formula & symmetry & system & method & remark & total mass-weighted distortion ΔQ (0/-1) [amu^½ Å] & largest shift in atomic position between the relaxed 0 and -1 charge states [Å] \\
\hline
3C-SiC & F-43m & substitutional Be on the Si site, total spin moment of 2 μB in the 0 charge state and 1 μB in the -1 charge state & r²SCAN & the spin is unsure & 0.84 & 0.19 \\